First-principles data

MnGe (space group P213), (110) surface, slab: large | learned potential, on a structure that it relaxed and DFT didn't | E_ads(N) from an ML potential on its own relaxed geometry without DFT relaxation -0.20 eV | E_ads(O) from an ML potential on its own relaxed geometry without DFT relaxation -0.22 eV | MLIP-predicted adsorption energy difference (N minus O) at the MLIP-optimized geometry without DFT reoptimization 0.014 eV
Mn6NdGe6(011) surface (space group No. 38), slab: large | learned potential, on a structure that it relaxed and DFT didn't | E_ads(N) from an ML potential on its own relaxed geometry without DFT relaxation -1.18 eV | E_ads(O) from an ML potential on its own relaxed geometry without DFT relaxation -1.16 eV | MLIP-predicted adsorption energy difference (N minus O) at the MLIP-optimized geometry without DFT reoptimization -0.017 eV